Calculated properties

According to LDA, aluminum gallium phosphide (AlGa3P4) (space group P-43m) (remark: doubtful: it includes the strain energy of another functional's geometry) has an AlP–GaP mixing energy (F-43m endmembers as reference) of 3.056 meV per atom.
At the r2SCAN level, AlGaP2 (space group P-4m2) shows an AlP–GaP mixing energy (F-43m endmembers as reference) of 3.641 meV per atom.